DFT results

DFT (PBEsol) predicts that the (111) surface of UN2 (Fm-3m) (12.1 Å film) has an E_vac − E_VBM of 5.4 eV. HSE06 hybrid DFT gives the (0 0 1) face of monoclinic CaV2O6 (calcium vanadium oxide) (No. 15) (11.1 Å thick film) an E_vac − E_VBM of 8.0 eV.